Computed values

Task: estimate the r2SCAN+rVV10 result for the reaction SiH2Cl2(g) → SiH2Cl* + Cl* (dissociative adsorption; the two halves go to facing atoms of two dimer rows) at whichever two nearby dimer atoms give the lowest path (bare Si and bare Si) on clean Si(001)-2×1 with +3.0% in-plane biaxial strain (surface supercell of 2.51 nm²) (remark: a bare dimer is flat rather than buckled in some state; on this stretched face a flat dimer may be lower).
Answer: d(Si-Si) of the new bond, product 2.34 Å and r(Cl-Si), bond formed, in the product geometry 2.08 Å

Q: What does r2SCAN+rVV10 give for the reaction [Cl]* + Ru(EtCp)2 → EtCp* + [Cl]Ru(EtCp) (Ru(EtCp)2 = bis(ethylcyclopentadienyl)ruthenium) at a full inhibitor layer of trichloro(propyl)silane (bound by Si(nPr)Cl3 → SiC3H7Cl2* + Cl*; 1.7 per nm²), less one molecule per cell, on bare TiN(100) (1.78 nm² cell) (remark: not checked against measurements)?
A: The ΔE_rxn (separated reactants → separated products) is 2.98 eV.

Task: estimate the DFT (PBEsol) result for the band of the symmetric C-H stretch of CH3 bonded to O (2 modes per cell) at the reacting site after the step O-H* + Si(nPr)(OMe)3 → O-Si(nPr)(OMe)2* + MeOH on amorphous SiO2 with 4.1 OH per nm² (1.5 nm² cell) (remark: one small patch, and a learned potential made the glass; the product may have lower forms).
Answer: mean length of the bonds involved in the stretch 1.103 Å

Task: estimate the harmonic transition-state theory on RPBE//rev-vdW-DF2 result for the reaction CHC(CF3)O* + O* → CC(CF3)O* + OH* on Rh(111).
Answer: log10 of the site-normalized forward rate constant in s⁻¹ at unit coverages, 200 °C -1.0, log10 of the site-normalized forward rate constant in s⁻¹ at unit coverages, 300 °C 1.5, log10 of the site-normalized forward rate constant in s⁻¹ at unit coverages, 400 °C 3.3 and log10 of the reverse rate constant in s⁻¹ at 300 °C, per site at unit coverages 3.7

Task: estimate the PBEsol + transition-state theory with r2SCAN vibrations result for a V_{Si} center in Ti5Si3 (space group P63/mcm, hexagonal) (remark: the same calculation in r2SCAN missed its lab check on diffusion in compounds).
Answer: log₁₀ of the defect's own diffusivity parallel to c (cm²/s, not multiplied by defect concentration) at 300 °C -20.5

Q: What does r2SCAN+rVV10 give for Cu_5 cluster supported on a MoS2 monolayer (minimum-energy configuration found, non-reacted with the surface) (remark: this method missed its lab check)?
A: The energy gain per atom on clustering of isolated adatoms (positive if clustering is favorable) is 0.75 eV, the ΔE for detaching one adatom to infinite separation on the surface is 1.18 eV, the formation energy per atom with respect to bulk metal is 1.61 eV, the mean adsorption energy per atom relative to free atoms (positive = exothermic) is 2.52 eV and the E_3 + E_2 − EN (adsorbed clusters, N the total number of atoms) is 1.81 eV.

Task: estimate the RPBE//rev-vdW-DF2 result for the Si3H8 adsorbate on the Si termination of TiSi2(111) (C54 structure) with an existing bromine adlayer of 8.8 atoms nm⁻² (A = 1.36 nm²) (remark: the same calculation in rev-vdW-DF2 missed its lab check on clean surfaces; the surface itself rearranges; the layer rearranges into a lower form than its reference; it may split as it lands; an adsorbed state may be short-lived; the search may have missed a lower arrangement of the layer; may include a further rebuilding of the surface; the layer is metastable; it binds differently on the clean surface).
Answer: change in E_ads with respect to the pristine surface (positive = less strongly bound) -0.24 eV

Q: What does DFT (r2SCAN) give for a regular As-As bond near the Al2O3/As-terminated In0.5Ga0.5As(001) interface (1.2 Å into the In0.5Ga0.5As from interface 1, the upper As-terminated (001) face of In0.5Ga0.5As against Al2O3, total charge 0, reaction: among the atoms of As-As + H2, a step that breaks As-As and H-H and forms As-H and As-H) (remark: one path at one site in one model; not checked against measurements)?
A: The reaction energy is 0.33 eV.

Task: estimate the r2SCAN+rVV10 result for Y adatom on a free-standing 1H-MoSe2 monolayer containing a single top-layer Se vacancy (at the site where it settles coming from above).
Answer: Bader charge of Y 1.55 e, Hirshfeld moment on Y 0.18 μ_B, M_tot 1 μ_B, nearest-neighbour Y–Mo distance 2.90 Å and nearest-neighbour Y–Se distance 3.05 Å

Q: What does r2SCAN-D4//ωB97X-D3(BJ) give for the gas-phase reaction HfCpCl3 + Si(OSiH3)3 → HfCpCl2 + SiCl(OSiH3)3 (second reactant: a molecular model of an E′ centre, which is a threefold Si with an unpaired electron; surface modeled: silica) (remark: not checked against measurements; strong spin-orbit coupling is left out)?
A: The enthalpy of activation at 298 K (doublet pathway, from separated reactants) is 5.3 kJ/mol.

Task: estimate the scalar-relativistic MP2 result for a single gas-phase pair of neutral Mg and Os atoms (lowest-energy electronic solution found, classical scattering integral over the repulsive part of the pair potential, energy as ECM) (remark: not checked against measurements).
Answer: transport cross section at 100 eV 3.79 Å²

Q: What does r2SCAN with HSE06 band edges give for a Si_{i} center in HfZrO4 (space group P21, monoclinic) (atomically ordered alloy) (remark: a lower state may be missing; a further charge may be stable; the guest may have taken a host atom's site)?
A: The q_min (lowest stable charge state) is -4 e.

Task: estimate the PBE0-D3(BJ) on r2SCAN+rVV10 geometries result for the reaction Si-N + H2O → Si-OH + H-N of one molecule with one Si-N bond in silicon-rich hydrogenated amorphous silicon nitride (SiN:H) with 13% H (modelled as Si52N56H16) (mean over 3 typical bonds) (remark: barely checked against measurements; the glass is a bond-switching model; probably about 0.2 eV too low, to judge by coupled cluster on molecules; many such bonds gave no path; at some sites the attacked bond doesn't fully break; at some sites it includes the molecule's move from another atom, where it may react more easily).
Answer: activation barrier ΔE‡ referenced to the molecule's most stable precursor state at the bond 1.89 eV

Task: estimate the DFT (PBEsol) result for the band of the antisymmetric C-H stretch of CH3 bonded to Si (6 modes per cell) at the reacting site after the step O-H* + SiMe3(NMe2) → O-SiMe3* + HNMe2 on hydroxylated (001) surface of monoclinic HfO2 with 7.6 bridging OH groups per nm² (simulation cell of 1.1 nm²) (remark: such values missed their lab check in r2SCAN+rVV10; the product may have lower forms).
Answer: harmonic vibrational frequency (intensity-weighted average) 3031 cm-1

Q: What does RPBE + transition-state theory with r2SCAN vibrations give for the Al vacancy on Al/Au-terminated fluorite AuAl2(110) (ideal, unreconstructed surface) (remark: the same calculation in r2SCAN missed its lab check on pure metals' adatoms; this ideal face wouldn't be stable in equilibrium)?
A: The log10 of the [-110]-direction defect diffusion coefficient in cm²/s at 300 °C is -5.2, the log10 of the surface mass-transport diffusivity δD (cm³/s) at 100 °C along [-110], stoichiometric crystal is -20.6, the log10 of the surface mass-transport diffusivity δD (cm³/s) at 300 °C along [-110], stoichiometric crystal is -17.1 and the log10 of the surface mass-transport diffusivity δD (cm³/s) at 400 °C along [-110], stoichiometric crystal is -16.1.

Q: What does harmonic transition-state theory on rev-vdW-DF2 give for the reaction Ru(tmm)(CO)3* → Ru(CO)3* + tmm* on Ru(0001) precovered with 7.5 NH per nm² (1.59 nm² cell, tmm: trimethylenemethane) (remark: this method missed its lab check on clean surfaces' barriers; the barrier may be too high, as the path starts above the reactants' lowest state; DFT didn't follow the whole path; may be too fast, as any rise to the separated fragments isn't counted)?
A: The lg(k_fwd/s⁻¹) at 200 °C is -3.8, the lg(k_fwd/s⁻¹) at 300 °C is -0.8, the lg(k_fwd/s⁻¹) at 400 °C is 1.4 and the log10 of the reactive sticking probability at 300 °C, assuming no blocking by the layer is 0.0.